First-principles data

CuCo (No. 166), (10-11) surface plane, 8.5 Å thin film | HSE06 | computed band gap 0.0 eV
SnCoRuMn (No. 216), Ru_{Co}×, cell size N_atoms = 32 | r2SCAN (remark: doubtful) | density of states within about 0.4 eV of the Fermi level 0.702 states/eV per atom | spin polarisation near the Fermi level 31.00 % | net spin moment of the cell 33.87 μB | largest spin moment on one atom 3.562 μB
Pt2CoCr (No. 139) | SevenNet-0 (machine-learned potential) (remark: not the ground state) | elastic constant C44 77.37 GPa | Poisson's ratio (Hill average) 0.349 | longitudinal speed of sound in a polycrystal 4.186 km/s | transverse speed of sound in a polycrystal 2.013 km/s | elastic Debye temperature 281.3 K
Mn2MgF6 (No. 148), (0001) surface plane, 10.1 Å thin film | PBEsol | ionization potential 5.8 eV
Al4Pt3TiY2 (No. 115), Ti_{Al}× (site 1 of 3), cell size N_atoms = 30 | r2SCAN | density of states within about 0.4 eV of the Fermi level 0.670 states/eV per atom
BaCaSi (Pnma), (100) surface, 8.4 Å film | HSE06 | computed band gap 0.0 eV
Ba4Zn2AsP3 (P1) | PBEsol | formation energy -0.9 eV per atom
RbCs2I3 (No. 71), (100) surface plane, 8.0 Å thin film | PBEsol | computed band gap 3.3 eV
Sr2AuO2Cl (R-3m) | PBEsol | volume 22 Å³ per atom
Rh2PdZn3 (P4/mmm) | LDA | computed band gap 0.0 eV
PdKH (No. 63), (100) surface plane, 5.4 Å thin film | vdW-DF2 (remark: doubtful: it includes the strain energy of another functional's geometry) | surface energy 0.4 J/m²
Ga2TeS (No. 186), sheet, 1 monolayer | rVV10 (remark: doubtful) | electron affinity 4.2 eV
B19 IrW (No. 51), (110) surface plane, 8.2 Å thin film | HSE06 (remark: doubtful: it includes the strain energy of another functional's geometry) | surface energy 3.7 J/m²
CrCo2 (Cmcm) | PBEsol | computed band gap 0.0 eV
Mg3La2Zn3 (R3m), neutral Zn vacancy (site 1 of 3), 32-atom cell | WC | density of states within about 0.4 eV of the Fermi level 0.503 states/eV per atom
In8TeS2Se5 (No. 6), sheet, 1 monolayer | BEEF-vdW (remark: doubtful) | ionization potential 6.0 eV